Computed values

Ti4InC2Bi (P-6m2) by DFT-r2SCAN -> real part of the dielectric constant at a wavelength of 633 nm -1.9, dielectric loss factor ε″ at 633 nm wavelength 19
Pt2ZnAl (I4/mmm) by DFT-r2SCAN -> 5d-projected local density of states at the Fermi level per eV per platinum atom 0.15, 3d-projected local density of states at the Fermi level per eV per zinc atom 0.007, 3p-projected local density of states at the Fermi level per eV per aluminum atom 0.26
monoclinic scandium chloride (ScCl5) (No. 10) by r2SCAN+rVV10 -> ⟨V_Bader⟩(Sc) 9.6 Å3, ⟨V_Bader⟩(Cl) 29.3 Å3
monoclinic titanium vanadium carbide (Ti5VC3) (No. 12) by DFT-r2SCAN -> electric field gradient (EFG) Vzz at vanadium nuclei 7.06 ×10²¹ V/m², V-site field-gradient asymmetry parameter 0.83, abs(CQ) for V 8.88 MHz, highest NQR transition frequency for V 1.76 MHz
cubic intermetallic LiYCuIn (No. 216) by DFT-r2SCAN -> V/N 18.4 Å³/atom
hexagonal scandium titanium boride (ScTiB4) (No. 191) by DFT-r2SCAN -> Bader partial charge averaged over Sc sites 1.53 e, Bader partial charge averaged over Ti sites 1.59 e, Bader partial charge averaged over B sites -0.78 e
monoclinic C4H8Br2O2Zn (No. 14) by r2SCAN+SOC -> magnitude of the valence-band spin splitting 0.00 meV, linear-in-k valence-band spin-splitting parameter 0.00 eV Å, SOC-induced conduction-band spin splitting 0.00 meV, linear spin-splitting coefficient of the conduction band 0.00 eV Å
CaSn2S5 (P-1) by r2SCAN+rVV10 shifted to the HSE06 gap -> calculated optical absorption onset relative to Eg 0.07 eV, direct absorption edge (α = 10 μm⁻¹) 2.48 eV, direct optical absorption coefficient α at λ = 589 nm 2.4 per μm, ideal solar conversion efficiency of a 0.5 micron thick PV cell without phonon-assisted absorption 24.7 %
trigonal strontium neptunium zirconium oxide (SrNpZrO6) (No. 163) by DFT-r2SCAN -> electron effective mass in the ab plane 20 m_0
Fe3W4N8 (C2/m) by DFT-r2SCAN -> plasma frequency ωp 2.29 eV, Fermi velocity vF (rms) 2.76 ×10⁵ m/s, resistivity–mean free path product (ρλ) 29.0 ×10⁻¹⁶ Ω m², ωp,min 1.02 eV, plasma frequency along the direction where it is highest 2.93 eV, resistivity scaling figure of merit ρλ for the best axis 19.2 ×10⁻¹⁶ Ω m²
Co2Ni5Rh5 (C2/m) by DFT-r2SCAN -> 3d-projected local density of states at the Fermi level per eV per cobalt atom 0.88, 3d-projected local density of states at the Fermi level per eV per nickel atom 0.83, 4d-projected local density of states at the Fermi level per eV per rhodium atom 0.84
rhombohedral TlNi(BO3)2 (No. 148) by r2SCAN+U -> n-type DOS effective mass 1.7 m_0, 300 K effective density of conduction-band states NC 5.6e+19 cm^-3, energy offset of the next same-spin conduction band 2.81 eV, energy separation to the opposite-spin conduction band minimum 1.97 eV, valence-band hole effective mass 1.6 m_0, mdh* 1.6 m_0
Ba2Ca2P2Se (I4/mmm) by r2SCAN+rVV10 shifted to the HSE06 gap -> static refractive index n(0) 2.80, ε∞ 7.86, refractive index n (λ = 589 nm) 3.40, long-wavelength Δn 0.166, birefringence at a wavelength of 589 nm 0.430, direct absorption edge (α = 1 μm⁻¹) 1.18 eV
tetragonal lanthanum magnesium tin nitride (La2MgSnN) (No. 123) by DFT-r2SCAN -> plasma frequency ωp 3.54 eV, Fermi velocity vF (rms) 4.95 ×10⁵ m/s, resistivity–mean free path product (ρλ) 19.7 ×10⁻¹⁶ Ω m², ωp,min 3.38 eV, plasma frequency along the direction where it is highest 3.84 eV, resistivity scaling figure of merit ρλ for the best axis 17.3 ×10⁻¹⁶ Ω m²
triclinic C17H14O6 (No. 2) by DFT-r2SCAN -> r2SCAN band gap without spin-orbit coupling 2.43 eV
triclinic K8(H6TeO6)(P8O24)·2H2O (No. 2) by DFT-r2SCAN -> electric field gradient (EFG) Vzz at tellurium nuclei -4.54 ×10²¹ V/m², Te-site field-gradient asymmetry parameter 0.74
orthorhombic intermetallic Sc2Ni3Rh3 (No. 47) by DFT-r2SCAN (remark: metallic, and in good metals electrons carry most of the heat) -> K/μ 2.44, compressional wave velocity 5.57 km/s, shear wave velocity 2.87 km/s, vm 3.21 km/s, Debye temperature 399 K, theoretical minimum κL 1.1 W/m-K
orthorhombic rubidium palladium telluride (Rb2PdTe2) (No. 71) by r2SCAN+rVV10 -> slope of Eg versus pressure -22.6 meV/GPa, calculated derivative of the band gap with respect to ln V 0.56 eV, calculated logarithmic volume derivative of the minimum direct bandgap -0.92 eV, B 25.0 GPa
hexagonal scandium manganese phosphide (ScMnP) (No. 189) by DFT-r2SCAN -> electric field gradient (EFG) Vzz at scandium nuclei -1.36 ×10²¹ V/m², Sc-site field-gradient asymmetry parameter 0.54, abs(CQ) for Sc 7.21 MHz, highest NQR transition frequency for Sc 1.50 MHz, electric field gradient (EFG) Vzz at manganese nuclei 1.72 ×10²¹ V/m², Mn-site field-gradient asymmetry parameter 0.04
rhombohedral hafnium molybdenum carbide (Hf3MoC4) (No. 166) by DFT-r2SCAN -> 5d-projected local density of states at the Fermi level per eV per hafnium atom 0.099, 4d-projected local density of states at the Fermi level per eV per molybdenum atom 0.74, 2p-projected local density of states at the Fermi level per eV per carbon atom 0.15
triclinic calcium hafnium oxide (CaHf7O15) (No. 1) by DFT-r2SCAN -> hole effective mass along the c axis 1.3 m_0, hole effective mass mh* at 6° to the [110] axis 3.3 m_0, hole effective mass mh* at 4° to the [1−10] axis 6.5 m_0
monoclinic LaMnO3 (lanthanum manganite) (No. 15) by r2SCAN+U -> Mn atomic magnetic moment μ(Mn) 3.46 Bohr magnetons; vs lab value: LaMnO3 (orthorhombic, Pnma): ordered moment = 3.7 μB (for Mn, 4.2 K)
tetragonal intermetallic BaMg2AgAu (No. 107) by DFT-r2SCAN -> bulk elastic modulus 44 GPa
triclinic Co(SO4)2 (No. 1) by r2SCAN+U -> bulk elastic modulus 32 GPa
La2AgGa (Fm-3m) by DFT-r2SCAN -> plasma frequency ωp 2.70 eV, Fermi velocity vF (rms) 3.14 ×10⁵ m/s, resistivity–mean free path product (ρλ) 24.7 ×10⁻¹⁶ Ω m², charge-current spin polarization Pj -15 %
rhombohedral intermetallic La2CoZn16 (No. 160) by DFT-r2SCAN -> formation energy -0.26 eV atom⁻¹
trigonal Sr3MnSb2O9 (No. 164) by DFT-HSE06 -> calculated direct gap Eg^dir 0.84 eV
Cs3Cu2SnBr9 (P-3m1) by r2SCAN+rVV10 -> formation energy -1.22 eV atom⁻¹
tetragonal intermetallic Mg6AgZn (No. 139) by DFT-r2SCAN -> ε″ (interband, 3 eV) 3.2, ε″ (interband, 5 eV) 0.76
monoclinic intermetallic Sr2Pt2Al3 (No. 12) by DFT-r2SCAN -> bulk elastic modulus 75 GPa
Eu2YbSbO6 (P21/c) by DFT-r2SCAN -> Eu spin moment magnitude (with SOC) 6.54 Bohr magnetons, Yb spin moment magnitude (with SOC) 0.43 Bohr magnetons, net spin moment μS from a spin-orbit calculation 13.07 μB per formula unit
orthorhombic calcium yttrium copper sulfide (CaYCuS3) (No. 62) by DFT-HSE06 -> calculated Eg 2.24 eV